Calculated properties

Within r2SCAN, LaY in R-3m is found to have a d$_{NN}$(La–Y) of 3.64 Å.

Within r2SCAN, MgAl4O7 in C2/c is found to have a theoretical smallest direct gap of 5.12 eV.